Calculated properties

Crystal, Symmetry, Functional, Result
AgCo, P-6m2, PBE, DOS within ~0.2 eV of E_F 1.028 states/eV per atom; mean Fermi velocity ⟨v_F⟩ 3.308 10⁵ m/s; spin polarization near E_F -70.27 %; maximum local spin moment 1.758 μB
orthorhombic In2GaNAs2, Imm2, LDA, cell volume per atom 21 A^3/atom